1. β-gallium oxyhydroxide: DFT-r2SCAN (remark: signs depend on the cell's orientation) piezoelectric coefficient d$_{15}$ -4.8 pC/N, piezoelectric coefficient d$_{24}$ 8.5 pC/N, piezoelectric coefficient d$_{31}$ -3.6 pC/N, piezoelectric coefficient d$_{32}$ 4.4 pC/N, piezoelectric coefficient d$_{33}$ 7.8 pC/N
2. hexagonal LuO$_{19}$Ta$_7$ [P-6c2]: DFT-r2SCAN (remark: signs depend on the cell's orientation) piezoelectric coefficient d$_{22}$ 1.1 pC/N
3. Cu2Al2SeS3 [C2]: DFT-r2SCAN (remark: signs depend on the cell's orientation) piezoelectric coefficient d$_{34}$ -2.3 pC/N, piezoelectric coefficient d$_{36}$ -1.2 pC/N
4. SrMg2Ga2N4 [Cm]: DFT-r2SCAN (remark: signs depend on the cell's orientation) piezoelectric coefficient d$_{31}$ -3.2 pC/N, piezoelectric coefficient d$_{32}$ -1.7 pC/N, piezoelectric coefficient d$_{33}$ 5.2 pC/N, piezoelectric coefficient d$_{35}$ -2.6 pC/N
5. AgAuAl2Te4 [I-4]: r²SCAN+rVV10 and r²SCAN (remark: signs depend on the cell's orientation) piezoelectric coefficient d$_{14}$ 7.5 pC/N, piezoelectric coefficient d$_{15}$ -0.6 pC/N, piezoelectric coefficient d$_{31}$ 0.8 pC/N, piezoelectric coefficient d$_{36}$ -0.6 pC/N
6. tetragonal BeCd$_3$S$_4$ [I-42m]: DFT-r2SCAN (remark: signs depend on the cell's orientation) piezoelectric coefficient d$_{14}$ -7.9 pC/N, piezoelectric coefficient d$_{36}$ -6.0 pC/N
7. rhombohedral Li$_7$O$_6$Ta [R3]: DFT-r2SCAN (remark: signs depend on the cell's orientation) piezoelectric coefficient d$_{11}$ 3.6 pC/N, piezoelectric coefficient d$_{14}$ 0.9 pC/N, piezoelectric coefficient d$_{15}$ -5.3 pC/N, piezoelectric coefficient d$_{22}$ -4.3 pC/N, piezoelectric coefficient d$_{31}$ -0.5 pC/N, piezoelectric coefficient d$_{33}$ 0.0 pC/N
8. tetragonal Cd$_3$HgTe$_4$ [I-42m]: r²SCAN+rVV10 and r²SCAN (remark: signs depend on the cell's orientation) piezoelectric coefficient d$_{14}$ -4.7 pC/N, piezoelectric coefficient d$_{36}$ -4.7 pC/N
9. hexagonal AlFeLa$_3$S$_7$ [P6$_3$]: r²SCAN and HSE06 (remark: signs depend on the cell's orientation) piezoelectric coefficient d$_{14}$ -3.2 pC/N, piezoelectric coefficient d$_{15}$ 2.8 pC/N, piezoelectric coefficient d$_{31}$ 18.7 pC/N, piezoelectric coefficient d$_{33}$ -53.3 pC/N
10. tetragonal CrGaO$_6$W [P4$_2$nm]: r²SCAN+U and HSE06 (remark: signs depend on the cell's orientation) piezoelectric coefficient d$_{15}$ -2.1 pC/N, piezoelectric coefficient d$_{31}$ -0.3 pC/N, piezoelectric coefficient d$_{33}$ 0.2 pC/N
11. BaRuTeO6 [P312]: r²SCAN and HSE06 (remark: signs depend on the cell's orientation) piezoelectric coefficient d$_{14}$ -3.4 pC/N, piezoelectric coefficient d$_{22}$ -2.4 pC/N
12. rhombohedral zinc selenide [R3m]: DFT-r2SCAN (remark: signs depend on the cell's orientation) piezoelectric coefficient d$_{15}$ -0.6 pC/N, piezoelectric coefficient d$_{22}$ 0.0 pC/N, piezoelectric coefficient d$_{31}$ -0.2 pC/N, piezoelectric coefficient d$_{33}$ 0.2 pC/N
13. melilite-type Ba$_2$Ge$_2$MgO$_7$: DFT-r2SCAN (remark: signs depend on the cell's orientation) piezoelectric coefficient d$_{14}$ 4.1 pC/N, piezoelectric coefficient d$_{36}$ -2.1 pC/N
14. orthorhombic Al$_8$O$_{14}$Si [Pmc2$_1$]: DFT-r2SCAN (remark: signs depend on the cell's orientation) piezoelectric coefficient d$_{15}$ -2.4 pC/N, piezoelectric coefficient d$_{24}$ 1.4 pC/N, piezoelectric coefficient d$_{31}$ -0.4 pC/N, piezoelectric coefficient d$_{32}$ 0.2 pC/N, piezoelectric coefficient d$_{33}$ 0.0 pC/N
15. hexagonal cadmium telluride [P6$_4$22]: r²SCAN+rVV10 and r²SCAN (remark: signs depend on the cell's orientation) piezoelectric coefficient d$_{14}$ 15.9 pC/N
16. ZnGa2GeN4 [I-42m]: DFT-r2SCAN (remark: signs depend on the cell's orientation) piezoelectric coefficient d$_{14}$ -2.4 pC/N, piezoelectric coefficient d$_{36}$ -2.3 pC/N